Crystal	Space group	Functional	Volume [Å³/atom]
Sn4S3Se3Te2	Pm	r2SCAN+rVV10	26.6